Computed values

formula  symmetry  method  formation energy per atom [eV/atom]
KScSn2O6  P4/mmm  GGA-PBE  -1.79